Calculated properties

| Compound | Space group | Case | Method | Electronic DOS in a window of about ±0.2 eV centered on the Fermi energy [states/eV per atom] | Mean magnitude of the group velocity on the Fermi surface [10⁵ m/s] | Mean biaxial stress (tension positive) [GPa] |
|---|---|---|---|---|---|---|
| Zn$_{2}$Ca | P6/mmm | +1% biaxial strain in the (0001) plane | DFT (PBE) | 0.663 | 5.676 | 0.745 |